C49-titanium disilicide, point defect Pt_Si (12-fold site), 1 in every 20 substituted; r2SCAN; density of states within about 0.4 eV of the Fermi energy: 0.342 states/eV per atom
tetragonal Ba₂Fe₂OS₂F₂ (I4/mmm, No. 139), neutral point defect V_S, calculated in a cell of 36 atoms; PBEsol; density of states within about 0.4 eV of the Fermi energy: 0.378 states/eV per atom; spin polarization ratio near the Fermi energy: -43.94 %; total magnetization of the cell: 29.64 μ_B; max. atomic spin moment ms: 3.205 μ_B